Crystal	Symmetry	Case	Method	Remark	Result
Hf2SSeTe2	P3m1, #156	-	PBE+D3(BJ)	-	formation energy -1.15 eV/atom
TiCrN2	P4/nmm	4 + 4 superlattice	MACE-MPA-0 (machine-learned potential)	not the ground state	formation energy -1.09 eV/atom
SnGePAs	Cm	-	PBE	doubtful: it includes the strain energy of another functional's geometry	formation energy 0.04 eV/atom
La2MnCoSiGe	Pmm2	1 + 1 superlattice	SevenNet-l3i5 (machine-learned potential)	-	atomic volume 20.6 Å3/atom